1. c-Si, defect pair of substitutional N and a C interstitial, in its lowest form at each charge: DFT-HSE06 shift of the defect formation energy on -1.5% hydrostatic volume change, q = -1, Fermi level pinned at the valence band maximum -217 meV, shift of the defect formation energy on +1.5% hydrostatic volume change, q = -1, Fermi level pinned at the valence band maximum 208 meV, change in defect formation energy at -2% biaxial strain in the (001) plane, most favorable orientation, charge state -1, Fermi level at the VBM -858 meV, strain-induced shift in formation energy for the lowest-energy defect orientation, uniaxial stress along [110], -1% strain, q = -1, E$_{F}$ = E$_{VBM}$ -306 meV, strain-induced shift in formation energy for the lowest-energy defect orientation, uniaxial stress along [110], +1% strain, q = -1, E$_{F}$ = E$_{VBM}$ -24 meV
2. AlNi [No. 221], Nb at the Ni position: DFT-r2SCAN defect relaxation volume (216-site supercell) 12.5 Å3, shortest defect–Al distance 2.60 Å, Bader charge of the Nb defect atom -1.20 e
3. clean β-Si$_{3}$N$_{4}$(0001) surface, Zr atom (bonded to 4 Cl, and to 3 N of the surface) of intact adsorbed ZrCl4, coverage 0.67 per nm²: r²SCAN ΔSCF on r²SCAN+rVV10 geometries (remark: not checked against measurements; the surface is metastable, as it has a lower form; less sure, as electrons probably drifted into a level that the hole pulls down; less sure for a transition metal in a compound) Zr 3d5/2 core-level shift with respect to Zr bound to 4 Cl atoms in gaseous ZrCl$_{4}$ -1.78 eV, final-state relaxation contribution to the Zr 3d5/2 chemical shift from zirconium bonded to 4 chlorine atoms in the free ZrCl$_{4}$ molecule -1.70 eV
4. elementary step H$_{2}$O* + Cl* → HCl* + OH* on Ru(0001): rev-vdW-DF2 (remark: not checked against measurements) ΔE$_{r}$ (each adsorbed species calculated separately) 1.48 eV
5. YSi [No. 63], N interstitial: RPBE (remark: not checked against measurements) defect formation energy relative to the lowest-energy N site at the Y-rich limit where a native defect becomes spontaneous 0.62 eV, defect formation energy relative to the lowest-energy N site at the Si-rich limit where a native defect becomes spontaneous 0.00 eV, relative formation energy of N (most stable site = 0) at chemical potentials midway between the two limits 0.00 eV
6. bare Cu(111) surface, reaction HfCp(NMe2)3 → C11H22HfN3* + H* (by C-H scission; HfCp(NMe2)3 = (cyclopentadienyl)tris(dimethylamido)hafnium) at a full inhibitor layer of methanethiol (bound by MeSH → CH3S* + ½ H2; 6.1 per nm²), 1.48 nm² cell: rev-vdW-DF2//r²SCAN+rVV10 (remark: not checked against measurements; the inhibitors move aside, over an unknown barrier) transition-state level, with the zero of energy at the separated reactants 1.59 eV, activation energy E$_{a}$ referenced to the adsorbed state 2.22 eV, TS energy on the inhibited surface relative to that on the uninhibited surface, each at its best site 1.93 eV
7. TiAl3 [I4/mmm], N trapped at a vacancy of Al, the lowest of the inequivalent Al sites, N next to 3 Al and 2 Ti, including the vacancy's formation, N taken from NH3 with release of H2, removed Al referred to the pure element: DFT-r2SCAN (remark: not checked against measurements) solution energy without ZPE correction 1.59 eV, solution energy E$_{sol}$ including zero-point energy 1.17 eV
8. disordered RuO$_{2}$/Ru(0001) with 3.8 OH nm⁻², a stand-in for ruthenium's native oxide, reaction Hacac → acac* + H* (by O-H scission; Hacac = acetylacetone (enol)), 1.57 nm² cell: r²SCAN+rVV10 (remark: one patch of a glass that a learned potential made) H–O separation at the saddle point for the bond that forms 1.23 Å, O–H separation at the saddle point for the bond that breaks 1.22 Å, minimum possible magnitude of the transition state's imaginary frequency 1251 1/cm
9. 12.5 cation% Si-substituted m-phase HfO$_{2}$ (P21/c) with sequential dopant filling of contiguous cation layers stacked along the a direction of the polar phase, stress-free, Hf28Si4O64 cell: DFT-PBEsol (remark: not checked against measurements) pseudocubic short-axis length 5.071 Å, median of the three pseudocubic lattice parameters 5.104 Å, longest pseudocubic lattice constant 5.277 Å
10. a-HfO$_{2}$ (6.7 OH/nm²), tetrakis(ethylmethylamido)hafnium adsorbed on a full inhibitor layer of butanethiol (bound by BuSH + OH* → C4H9S* + H2O; 3.3 per nm²), less one molecule per cell,, 1.19 nm² cell: r²SCAN+rVV10 (remark: not checked against measurements; one patch of a glass that a learned potential made) energy of molecular adsorption, with negative values meaning bound -1.14 eV
11. isolated S⁰–Sr⁰ atom pair, lowest electronic state found, relative to the separate atoms: scalar-relativistic CCSD(T) (remark: not checked against measurements) V(r = 1.1 Å) 83.06 eV, V(r = 1.2 Å) 54.67 eV, V(r = 1.3 Å) 36.40 eV, V(r = 1.4 Å) 24.77 eV, V(r = 1.5 Å) 16.83 eV, V(r = 1.6 Å) 11.18 eV
12. gas-phase reaction [Ga(OEt)3]2 → 2 Ga(OEt)3: a collision-limit estimate on PBE0-D3(BJ) (remark: not checked against measurements) log10(k∞,max/s⁻¹) at 200 °C -2.6, log10(k∞,max/s⁻¹) at 300 °C 1.3, log10(k∞,max/s⁻¹) at 400 °C 4.0
13. 4H-SiC(000$\bar{1}$) with bilayer steps and an adsorbed H layer, reaction CH3(g) + H* → CH4(g) (abstraction by a radical) at a surface Si atom at a step's edge, 2.62 nm² cell: RPBE//r²SCAN+rVV10 (remark: not checked against measurements) adsorption energy of the reactant before it reacts (negative values mean binding) 0.08 eV, E$_{rxn}$ (separated products vs. separated reactants) -0.98 eV, energy change from separated reactants to products still adsorbed on the surface -0.91 eV, desorption energy of the gaseous product -0.07 eV
14. amorphous In-Ga-Zn oxide (In:Ga:Zn = 5:1:3), O atom (bonded to 3 In; 2.97 Å from the defect) at an O vacancy holding two H (charge 0; as two H on metals; the missing O was bonded to 3 In and 1 Zn; nearest metals In at 1.9 Å, In at 2.5 Å, In at 2.5 Å, Zn at 2.6 Å and In at 3.6 Å): DFT-r2SCAN (remark: such values missed their lab check; a learned potential made the glass) ¹⁷O quadrupole coupling constant (C_Q) 4.75 MHz, quadrupolar asymmetry parameter η$_{Q}$ 0.69
15. amorphous mixed oxide of indium, gallium and zinc in the atomic proportions 4:2:3, In atom (bonded to 5 O; 2.87 Å from the defect) at an O vacancy holding two H (charge 0; as two H on metals; the missing O was bonded to 2 In and 2 Ga; nearest metals Ga at 1.7 Å, Ga at 2.2 Å, In at 2.4 Å, In at 2.4 Å and Zn at 3.6 Å): HSE06 on r²SCAN geometries (remark: such values missed their lab check, which had only other elements; a learned potential made the glass) ¹¹⁵In quadrupolar coupling constant C_Q -130 MHz
16. the reactant complex of the gas-phase reaction MoCl5 + Si(NH2)(OSiH3)3 → Mo(NHSi(OSiH3)3)Cl4 + HCl, doublet; second reactant: a molecular model of an amino group on oxide; surface modeled: silicon oxynitride: PW6B95-D3(BJ)//ωB97X-D3(BJ) (remark: not checked against measurements) ΔH(298 K) relative to separated reactants -109.0 kJ/mol